First-principles data

Compound  Symmetry  Case  Method  Remark  Surface energy per unit area [J/m^2]
Ti2Si  I4/mcm  (101) surface  PBEsol  -  2.35
BaTe3O7  P21/c  (0 1 1) facet  r2SCAN  -  0.35
Cs2AgSbCl6 double perovskite  Fm-3m  (210) surface  r²SCAN+rVV10  perhaps lowered by a distortion  0.32
SbS2  C2/m  (1 1 -2) facet  r²SCAN+rVV10  -  0.40
Nb5GaSb2  I4/mcm  (2 1 1) facet  r2SCAN  -  1.78
K2TbCl5  Pnma  (0 1 0) facet  r2SCAN  -  0.26
BaMnAsF  P4/nmm  (001) surface  r2SCAN  may be polar  1.36
SmAsTe  Pnma  (1 0 1) facet  r²SCAN+rVV10  -  0.88
AgInGeSe4  I-4  (1 0 0) facet  r²SCAN+rVV10  -  0.71
V2B  I4/m  (1 2 1) facet  r2SCAN  -  3.58
Zr2Fe3Al  P63/mmc  (20-23) facet  r2SCAN  -  2.32
Ca3GdTe4  Pmmm  (0 1 0) facet  r2SCAN  -  0.38
CaMn2O4  Pbcm  (1 0 0) facet  r2SCAN  -  0.83
Cu2HfGa  P63/mmc  (0001) facet  r2SCAN  -  2.04
rock-salt PbSe  Fm-3m  (110) surface  r²SCAN+rVV10  -  0.48
SrPd2Sb2  P4/nmm  (100) surface  r2SCAN  -  0.70
TlBiF4  P21/m  (0 1 1) facet  r2SCAN  -  0.28
Mg3SbN  Pm-3m  (1 0 0) facet  r²SCAN+rVV10  -  1.20
Zr3TiO8  Fmm2  (1 0 1) facet  r²SCAN+rVV10  -  1.55
SnGe3Te4  R3m  (11-20) facet  r²SCAN+rVV10  -  0.42
Y4Ga2O9  P21/c  (2 0 -1) facet  r2SCAN  -  1.20
ZrTi2  P6/mmm  (11-20) facet  r2SCAN  -  1.95
CaSnI4  C2/m  (2 0 1) facet  r2SCAN  -  0.09
Sc3AlSi2  Cmcm  (1 1 3) facet  r2SCAN  -  1.33
Na2Pt4Sb3  Cmce  (1 1 1) facet  r2SCAN  -  0.55
Pb3GeO8  Immm  (1 2 1) facet  r2SCAN  -  0.77
Cu2NiO3  Pmmn  (0 0 1) facet  r²SCAN+U  -  0.84
CaPd3O4  Pm-3n  (221) surface  r2SCAN  -  1.62
MgAs2  I4122  (1 1 0) facet  r2SCAN  perhaps lowered by a distortion  0.94
LaBiTe  Pnma  (001) surface  r²SCAN+rVV10  -  0.72
CaGdPd2As2  P63/mmc  (0001) surface  r2SCAN  -  1.08
BaPb(BO3)2  R-3  (10-17) facet  r2SCAN  -  0.76